First-principles data

Crystal & Case & Functional & Remark & Result \\
\hline
single H$_2$ molecule in an interstitial position in amorphous Ga$_2$O$_3$ & averaged over sites bordering voids & HISS & a learned potential made the glass; not checked against measurements & barrier height of the easiest single hop taking H$_2$ to one H on metal and an OH group, charge state 0 0.97 eV; lowest E$_m$ (single H$_2$ hop, q = 0) 1.40 eV \\
Al$_{0.83}$Sc$_{0.17}$N:La (8.33 cat%), layered hexagonal structure with the layers fixed flat & unstressed, disorder represented by a single Al$_{36}$Sc$_8$La$_4$N$_{48}$ quasirandom cell & r2SCAN+rVV10 & not checked against measurements & energy above the wurtzite phase 209.5 meV per formula unit \\